Simulation summary

## gas-phase dissociative ionization e⁻ + EtCOOH → CH3CHC(O)OH⁺ + H + 2 e⁻, parent molecule: propionic acid
PBE0-D3(BJ)//ωB97X-D3(BJ) results
thermodynamic energy threshold E_thr at 0 K: 12.28 eV

## formation of [Ti(NH₃)(OH)₄] from [Ti(OH)₄(H₂O)₂] and NH₃ in aqueous solution with release of 2 H₂O
PBE0-D3(BJ)/SMD//B3LYP-D4 with 12 explicit outer waters results
remark: not checked against measurements, and ωB97M-V/SMD's mean absolute error on binding constants is 1.8 log units
log K_eq at 25 °C: 4.4

## reaction RuCp2(g) + Al(C2H5)3(g) → RuAl(s) + 2 CpH(g) + 3 C2H4(g) + 1/2 H2(g)
ωB97M-V with measured sublimation enthalpies and rev-vdW-DF2's formation energy of the solid results
remark: this method missed its lab check
ΔH_r at 298 K: 1.41 eV

## Zr(NMe2)4 adsorbed on Ru(0001), with a full layer of H in fcc hollows, coverage 0.99 per nm², intact
r2SCAN+rVV10 results
remark: partly dissociated, with a bond stretched by over 18%; a bond of the surface opens
min. d(Zr–Ru), adsorbate Zr to surface Ru: 3.17 Å
min. d(N–H), adsorbate N to surface H: 1.03 Å
largest adsorption-induced change in Zr-N bond length: 0.503 Å
largest adsorption-induced change in C-N bond length: 0.028 Å
largest adsorption-induced change in C-H bond length: -0.010 Å

## amorphous In-Zn oxide (In:Zn = 5:1), In atom (bonded to 5 O; 2.68 Å from the defect) at interstitial H (charge -1; as H on metal; nearest metals In at 1.8 Å, In at 2.6 Å, In at 2.7 Å, In at 3.0 Å and In at 3.1 Å)
r²SCAN results
remark: such values missed their lab check, which had only other elements; a learned potential made the glass; usually not the lowest form at this charge
¹¹⁵In nuclear quadrupole coupling constant (C_Q): 306 MHz
asymmetry parameter η of the electric field gradient tensor: 0.43

## Au₂Al [Pnma, No. 62], r²SCAN meta-GGA geometry, axes labelled c, a, b from longest to shortest
LAK + Boltzmann transport with a constant mean free path results
remark: not checked against measurements
orbital magnetoresistance with the field perpendicular to the current (three-axis average, field × mean free path = 100 T nm): 3.5 %
orbital magnetoresistance with the field perpendicular to the current (three-axis average, field × mean free path = 1000 T nm): 70 %
orbital Δρ/ρ (B ∥ I, three-axis average, Bℓ = 100 T nm): 1.8 %
orbital Δρ/ρ (B ∥ I, three-axis average, Bℓ = 1000 T nm): 37 %

## a-InGaZnO (In:Ga:Zn = 4:1:1), In atom (neighbours O at 2.16, 2.18, 2.32, 2.33 and 2.38 Å; H at 1.75 Å; nearest metal In at 3.20 Å; 1.75 Å from the defect) at interstitial H (charge -1; as H on metal; nearest metals In at 1.7 Å, In at 2.1 Å, In at 3.1 Å, Ga at 3.2 Å and Ga at 3.4 Å)
HSE06 ΔSCF on r2SCAN geometries results
remark: not checked against measurements; a learned potential made the glass; usually not the lowest form at this charge; without the cell's charged background, about 0.2 eV higher per unit of positive charge
In 3d core-level shift (CLS) from the mean In binding energy in the pristine film: 0.01 eV

## the reaction C2H5* → C2H4* + H* on Ni-terminated δ-Ni2Si(100) (axes b < a < c)
optB88-vdW//rev-vdW-DF2 results
remark: not checked against measurements
reaction energy with each species adsorbed separately: -0.11 eV

## InGaZnO₄ (amorphous, quench rate = 270 K/ps), O atom (neighbours Ga at 1.85 Å (which has 5 O), Zn at 1.99 Å (3 O), In at 2.10 Å (6 O); 2.76 Å from the defect) at an O vacancy holding one H (charge +1; as H on metal; the missing O was bonded to 2 In and 2 Zn; nearest metals Zn at 1.8 Å, Zn at 1.8 Å, In at 2.6 Å, In at 2.7 Å and Ga at 2.8 Å)
r2SCAN ΔSCF results
remark: not checked against measurements; a learned potential made the glass; without the cell's charged background, about 0.2 eV higher per unit of positive charge
O 1s core-level shift (CLS) from the mean O binding energy in the pristine film: -0.05 eV

## LiIr₃ [Imm2, No. 44], relaxed using the r2SCAN functional, a the shortest axis and b the longest
LAK results
specific Sharvin conductance, (111) plane: 1.08 ×10¹⁵ S/m²

## C-segregated Mo(110)/wz-AlN(0001̄) coincidence interface, N-terminated, one solute atom per 0.84 nm², with AlN strained 1.4% and -0.6% to fit a 6:5 surface-cell match at 19.5° rotation
r²SCAN results
remark: this method missed its lab check; an idealized interface, with no sites tried inside the AlN; includes a transfer of charge that parted faces wouldn't have
change in Griffith work of interfacial separation per solute atom (Rice-Wang, negative if embrittling), solute on the AlN fracture surface: -1.44 eV
ΔW_sep (solute on the AlN fracture surface): -0.27 J/m^2

## clean Si(001)-2×1, band of the Si-H stretch of SiH bonded to C and two Si (one mode per cell) at the reacting site after the step SiH4(g) → SiH3* + H* (at the two atoms of one dimer (bare Si and bare C)), 2.4 nm² cell
r2SCAN+rVV10 results
remark: not checked against measurements; this method's intensities are noisy on Si and Ge, and weak ones by twofold or more; the structure has an imaginary mode, so may not be a minimum; the product may have lower forms
IR band intensity per simulation cell (electric field along the surface normal): 14 km/mol

## amorphous Ga2O3, Ga atom (neighbours O at 1.94, 1.94, 1.98, 1.99, 2.02 and 2.11 Å; nearest metal Ga at 2.77 Å; 2.63 Å from the defect) at interstitial H (charge 0; as a hydroxyl; nearest metals Ga at 2.1 Å, Ga at 2.5 Å, Ga at 2.6 Å, Ga at 3.0 Å and Ga at 3.0 Å)
LAK on r2SCAN geometries results
remark: not checked against measurements; a learned potential made the glass; it may ionize in a larger cell; the isotropic part lacks core polarization; this form is never the stable one in HSE06
A_iso(⁶⁹Ga): 87.0 MHz
principal ⁶⁹Ga hyperfine coupling constant of smallest magnitude: 85.0 MHz
principal ⁶⁹Ga HFCC (middle in magnitude): 86.0 MHz
⁶⁹Ga HFC tensor principal value of greatest magnitude: 92.0 MHz

## bare Pnma-NiSi(010) (shortest cell edge along b), Cl atom (bonded to Si of the surface; one of 3 alike) of reacted InCl3 (split into In (on Ni) and 3 × Cl (on Si)), coverage = 0.89/nm2
RPBE ΔSCF on r2SCAN+rVV10 geometries results
remark: its lab check passed, but had no case like this; the thin slab distorts; the surface is metastable, as it has a lower form; other products may be lower
Cl 2p3/2 core-level binding energy (CLBE, Fermi-level reference, aligned to one measured peak): 198.85 eV

## amorphous Si3N4 with 4.3 NH2 and 4.3 NH per nm², reaction N-H* + Ru(EtCp)2 → N-Ru(EtCp)* + EtCpH (Ru(EtCp)2 = bis(ethylcyclopentadienyl)ruthenium) at a full inhibitor layer of HCOOH (bound by HCOOH + NH2* → CHO2* + NH3; 4.3 per nm²), less one molecule per cell,, 1.16 nm² cell, gas at 10 Pa
transition-state theory on rev-vdW-DF2//r2SCAN+rVV10 results
remark: not checked against measurements; an unconfirmed saddle; crowded by its periodic images; its edge-sharing tetrahedra may be unusually reactive; one patch of a glass that a learned potential made; the separated products may be too high; the slab has a lower form; with estimated vibrations
log10(r_net / s⁻¹) per site at 150 °C, competing reactions neglected: -25.0
log10(r_net / s⁻¹) per site at 250 °C, competing reactions neglected: -20.5
log10(r_net / s⁻¹) per site at 350 °C, competing reactions neglected: -17.4

## amorphous HfOF₂ (a-HfOF₂), reaction Hf* + 4 F* + 2 Al(CH3)3(g) → Hf vacancy + HfF2(CH3)2(g) + 2 AlF(CH3)2(g) at a top Hf atom (originally bonded to 6 F), cell area 1.39 nm²
ωB97M-V//r2SCAN+rVV10 results
remark: r2SCAN+rVV10 missed its lab check on which materials etch; one site of one small amorphous model
overall reaction energy per atom removed: 3.39 eV

## TaN(001)/a-HfO₂/TaN(001) MIM structure with 4.8 added oxygen atoms per nm², Hf atom (bonded to 7 O at 2.02 to 2.49 Å; 2.4 Å from the defect's centre; 3.0 Å into the amorphous HfO2 from the electrode's outer plane) at an O vacancy (2.0 Å into the amorphous HfO2 from the electrode's outer plane) in a stack
PBEsol ΔSCF on r2SCAN geometries results
remark: atoms' shifts narrowly missed their lab check; one small model of the interface; the stack has a lower, rebuilt form; includes a wider rearrangement of the stack; atoms move off their sites; a lower structure may be missing; a final state screened by an electron from the metal, up to 1 eV under the poorly screened one; the frozen core made Hf's shifts 21% too large in test molecules
ΔBE (Hf 4f, same atom, with defect minus without): 0.12 eV
initial-state contribution to the Hf 4f core-level shift relative to the same atom without the defect: 0.29 eV
final-state relaxation contribution to the Hf 4f BE shift vs. the same atom with no defect: -0.17 eV

## CaNiH3 [Pm-3m], r2SCAN structure
r2SCAN + Boltzmann transport with a constant mean free path results
remark: not checked against measurements
orbital magnetoresistance with the field perpendicular to the current (three-axis average, field × mean free path = 100 T nm): 0.35 %
orbital magnetoresistance with the field perpendicular to the current (three-axis average, field × mean free path = 1000 T nm): 14 %
orbital Δρ/ρ (B ∥ I, three-axis average, Bℓ = 100 T nm): 0.057 %
orbital Δρ/ρ (B ∥ I, three-axis average, Bℓ = 1000 T nm): 0.88 %

## the gas-phase reaction Al(acac)3 → Al(acac)2 + acac, acac: acetylacetonato
a collision-limit estimate on r2SCAN-D4//PBE0-D3(BJ) results
remark: not checked against measurements; the program warned about an electronic state
common logarithm of an upper bound on the high-pressure-limit rate constant in s⁻¹ at 200 °C: -22.7
common logarithm of an upper bound on the high-pressure-limit rate constant in s⁻¹ at 300 °C: -15.0
common logarithm of an upper bound on the high-pressure-limit rate constant in s⁻¹ at 400 °C: -9.6

## gas-phase oxidative addition CoCp(CO) + CH4 → CoH(CH3)Cp(CO)
PBE0-D3(BJ) on a saddle from the learned potential OrbMol-v2 results
remark: not checked against measurements; DFT didn't confirm this saddle
transition-state electronic energy relative to the separated reactants (triplet path): 176.8 kJ/mol

## sinoite (Si₂ON₂), Pb dopant on a Si site (PbSi)
r²SCAN results
N_unpaired (q = +1): 1
N_unpaired (q = 0): 0.0
N_unpaired (q = -2): 0.0
N_unpaired (q = -4): 0.0

## c-BN, C dopant on a B site (CB), q = -1, C relaxed off-site, no electron–phonon scattering, defect density 1e20 cm⁻³
HSE06 (partly with r2SCAN force constants) + T-matrix and Boltzmann transport results
remark: the same calculation in r2SCAN missed its lab check on dopants that give free carriers; the defect's scattering is probably a little low
drop in κ_lat at T = 300 K: 45 %
defect contribution to the thermal resistivity at 300 K: 0.89 m K/kW

## wurtzite ZnO with Al on 12.5% of the cation sites and compensating vacancies on 6.25% of the cation sites, stress-free, one quasi-random Zn39Al6O48 cell
DFT-LDA results
remark: not checked against measurements
longitudinal bulk acoustic wave velocity along the c axis, open circuit: 6.34 km s⁻¹

## gas-phase protolysis Ru(EtCp)2 + HI → Ru(EtCp)I + EtCpH, EtCpH: 1-ethylcyclopentadiene
transition-state theory with Eckart tunneling on r2SCAN-D4//ωB97X-D3(BJ) results
remark: the same calculation in ωB97M-V missed its lab check on rates
log10 of the bimolecular rate constant in cm³/(molecule·s) at 100 °C (high-pressure limit): -28.2
log10 of the bimolecular rate constant in cm³/(molecule·s) at 200 °C (high-pressure limit): -23.7
log10 of the bimolecular rate constant in cm³/(molecule·s) at 300 °C (high-pressure limit): -21.7
log10 of the bimolecular rate constant in cm³/(molecule·s) at 400 °C (high-pressure limit): -20.5

## atomic H on CH₂CHCHCH₂-precovered Mo(110) (1.8 CH₂CHCHCH₂/nm²), A = 1.12 nm²
rev-vdW-DF2 results
minimum bond length from adsorbed-species hydrogen to surface molybdenum: 1.92 Å

## Na (single atom) / free-standing pristine 1L 1H-TaS₂, transition state for permeation through the layer
rev-vdW-DF2 results
atom-to-midplane distance of the sheet: 1.14 Å
net Bader charge of Na: 0.81 e
Hirshfeld-partitioned spin magnetization on Na: 0.00 μ_B
net spin moment: 0 μ_B
shortest Na–S interatomic distance: 2.46 Å
shortest Na–Ta interatomic distance: 3.22 Å

## lone Ni atom on a substrate-free pristine GaS single layer, landing site, 64 atoms in the sheet supercell
r2SCAN+rVV10 results
ε_HOMO relative to E_vac on the atom's side: -5.95 eV
absolute LUMO level on the vacuum scale, atom side: -3.75 eV

## Zn + Tc system (two neutral atoms in free space), head-on approach along the lowest potential curve found, at the stated c.m. energy
scalar-relativistic PBE0 results
remark: not checked against measurements
distance of closest approach at 1 eV: 2.030 Å
distance of closest approach at 3 eV: 1.844 Å
distance of closest approach at 10 eV: 1.595 Å
distance of closest approach at 30 eV: 1.343 Å
distance of closest approach at 100 eV: 1.064 Å
distance of closest approach at 300 eV: 0.826 Å

## gas-phase reaction Y(iPr-fmd)3 + H2O → Y(OH)(iPr-fmd)2 + HiPr-fmd, iPr-fmd: N,N'-diisopropylformamidinato
transition-state theory on ωB97M-V results
remark: not checked against measurements; the saddle lies below the separated products; the reactants first form a complex; the barrier from the reactants' complex may be much higher
log10 of the rate per molecule in s⁻¹ at a co-reactant partial pressure of 100 Pa and 200 °C: 6.4
log10 of the rate per molecule in s⁻¹ at a co-reactant partial pressure of 100 Pa and 300 °C: 6.2
log10 of the rate per molecule in s⁻¹ at a co-reactant partial pressure of 100 Pa and 400 °C: 5.7

## cubic Y₂O₃, F–F complex (FO–FO), lowest-energy configuration for each charge state
r²SCAN results
remark: not checked against measurements
acceptor ionization energy (0/−): 4.44 eV
dε(0/-1)/dP, referenced to the VBM: 30 meV/GPa
d[E_C − ε(0/-1)]/dP: -3 meV/GPa

## atomic F adsorbed on Ru/Si-terminated CsCl-type RuSi(110)
RPBE//rev-vdW-DF2 results
remark: the same calculation in rev-vdW-DF2 missed its lab check
ΔE_ads (negative for stable adsorption): -4.31 eV
formation energy ΔE_f with respect to gaseous HF and H₂: -0.63 eV

## Cu [Fm3̄m, No. 225], atomic fluorine adsorbed on the (111) surface, close-packed, square-faceted A steps separated by 12.4 Å terraces on unreconstructed vicinal (557), one F for every 7.6 Å of step
RPBE on rescaled PBEsol geometries results
remark: not checked against measurements
E_terrace − E_step (total energies at the most stable site of each kind, positive if the step is preferred): 0.40 eV
change in step line energy upon F segregation from the terrace to the step edge: -51 meV/Å
log₁₀ of the step/terrace Boltzmann population ratio per site at 25 °C (lowest-energy site of each, dilute limit): 6.8
log₁₀ of the step/terrace Boltzmann population ratio per site at 200 °C (lowest-energy site of each, dilute limit): 4.3
log₁₀ of the step/terrace Boltzmann population ratio per site at 400 °C (lowest-energy site of each, dilute limit): 3.0